Simulation summary

compound  space group  theory  undoped Seebeck coefficient at room temperature [μV K⁻¹]  undoped Seebeck coefficient at 600 K [μV K⁻¹]  undoped Seebeck coefficient at 900 K [μV K⁻¹]
orthorhombic BaCu$_{2}$P$_{4}$  Fddd  HSE06 + SOC  -1  -2  -3